Calculated properties

Task: estimate the PBEsol on HSE06 geometries result for the W<sub>Hf</sub>–V<sub>O</sub> center in baddeleyite-type HfO<sub>2</sub> (charge +1, spin 1/2, on the O site with 4 Hf at a mean 2.20 Å, about C1 symmetry, nucleus: Hf with 7 O at 2.04 to 2.23 Å, 3.38 Å from the atom with the most spin) (remark: hardly checked against measurements for such a metal; the isotropic part lacks core polarization).
Answer: ¹⁷⁷Hf isotropic hyperfine parameter a<sub>iso</sub> 28.1 MHz and axial part (A∥ − A<sub>iso</sub>)/2 of the ¹⁷⁷Hf hyperfine tensor 0.74 MHz